Simulation summary

a free-standing (110) film of 6 cation layers cut from tetragonal (P42/nmc) ZrO2, indexed on a 3.6 × 3.6 × 5.2 Å cell, with 1 NH3 taken up on each face per 26 Å² cell | r2SCAN+rVV10 (remark: not checked against measurements; it may have no barrier to the lower form; sensitive to the arrangement of H; only metastable) | change from the bulk in the spacing between cation layers 1 and 2 (counted from the face with the higher vacuum level) 0.9 % | change from the bulk in the spacing between cation layers 2 and 3 (counted from the face with the higher vacuum level) 0.2 % | change from the bulk in the spacing between cation layers 3 and 4 (counted from the face with the higher vacuum level) 0.1 % | change from the bulk in the spacing between cation layers 4 and 5 (counted from the face with the higher vacuum level) 1.0 % | change from the bulk in the spacing between cation layers 5 and 6 (counted from the face with the higher vacuum level) -0.6 %
isolated slab with 8 metal-atom layers built from bulk ferroelectric Pca21 Hf0.5Zr0.5O2 in the (101) orientation, polar axis c, Hf and Zr in alternate planes, with 1 × (OH⁻ added on the positive face and H⁺ added on the negative face) per 37 Å² cell | r2SCAN+rVV10 (remark: not checked against measurements) | change from the bulk in the spacing between cation layers 1 and 2 (counted from the polarization's positive face) -9.4 % | change from the bulk in the spacing between cation layers 2 and 3 (counted from the polarization's positive face) 1.2 % | change from the bulk in the spacing between cation layers 3 and 4 (counted from the polarization's positive face) 0.2 % | change from the bulk in the spacing between cation layers 4 and 5 (counted from the polarization's positive face) 0.3 % | change from the bulk in the spacing between cation layers 5 and 6 (counted from the polarization's positive face) -1.8 % | change from the bulk in the spacing between cation layers 6 and 7 (counted from the polarization's positive face) 4.9 %
freestanding (100)-oriented cubic Fm-3m HfO2 thin film with a thickness of 2 cation layers, bare, held to its symmetry | r2SCAN+rVV10 (remark: this method missed its lab check; keeps its phase only while its symmetry is held) | change from the bulk in the spacing between cation layers 1 and 2 (counted from the surface, mean of both faces) 0.2 %